Calculated properties

K2Sr8Si3S5 (Fmm2), pressure: 1 GPa; r2SCAN; longest distance from Sr to its first shell of neighbours: 3.160 Å; change in volume: -3.809 %
Sr2Pd2In (C2/c), under uniaxial strain of +1.6% in the [001] direction; r2SCAN; longest distance from Sr to its first shell of neighbours: 3.891 Å
strontium zirconate (Pnma), under uniaxial strain of -3% in the [010] direction; r2SCAN; longest distance from Sr to its first shell of neighbours: 2.920 Å; mean transverse strain: 0.733 %
SRO (Imma), biaxially strained by -3% in the (001) plane; PBEsol; longest distance from Sr to its first shell of neighbours: 2.518 Å; strain normal to the (001) plane: 2.639 %
ordered Ba0.5Sr0.5TiO3 (Pm), pressure: 1.5 GPa; PBEsol; longest distance from Sr to its first shell of neighbours: 2.838 Å; change in volume: -1.031 %
ordered SrZr0.5Ti0.5O3 (Pmm2), pressure: 6 GPa; r2SCAN; longest distance from Sr to its first shell of neighbours: 3.071 Å; change in volume: -3.592 %